At the PBE+D3(BJ) level, a two-dimensional crystal of HfPtS₄ (space group P2/m) (1 layer) shows an E_vac − E_VBM of 5.98 eV.